Formula & Symmetry & Method & Result \\
\hline
B2 ScIr & Pm-3m & DFT (r2SCAN) & unscreened plasma frequency ω$_{p}$ from the r²SCAN functional 3.55 eV; electrical resistivity of a square nanowire 8 nm wide at 300 K (r2SCAN) 30.6 uOhm cm; r2SCAN electron-phonon resistivity at 77 K in the Ziman approximation 0.50 uOhm cm; Drude relaxation time at 300 K (r2SCAN) 121.5 fs; temperature coefficient of resistivity (TCR) due to electron-phonon scattering at 300 K 0.371 % per K; ratio of the largest to the smallest principal resistivity calculated with r2SCAN 1.00 \\
Pt$_{2}$LaB$_{2}$C & I4/mmm & the bands' velocities (r2SCAN, with PBEsol's spin-orbit correction) & unscreened plasma frequency ω$_{p}$ from the r²SCAN functional 4.33 eV \\